Tl2Er (#65) | r2SCAN | mass density 12.26 g cm⁻³ | energy above the convex hull of competing phases -1 meV/atom | D(EF) 0.46 per eV per atom